Computed values

Q: What does HISS give for tetragonal Au2AgZn (P4/mmm) (under 4 GPa pressure)?
A: The lowest optical phonon at the zone centre (negative if imaginary) is 70.40 cm⁻¹.